1. CHCO* → CHC* + O* on Ir(211): RPBE//rev-vdW-DF2 (remark: not checked against measurements) Δ<sub>r</sub>E for separately adsorbed species -0.64 eV